Q: What does optB88-vdW//rev-vdW-DF2 give for RuCl3* on Ru(0001) (remark: the same calculation in rev-vdW-DF2 missed its lab check on binding energies; some starts fell apart, so it may be short-lived)?
A: The harmonic ΔG_ads at 200 °C, 10 Pa is -3.74 eV, the harmonic ΔG_ads at 300 °C, 10 Pa is -3.46 eV and the harmonic ΔG_ads at 400 °C, 10 Pa is -3.18 eV.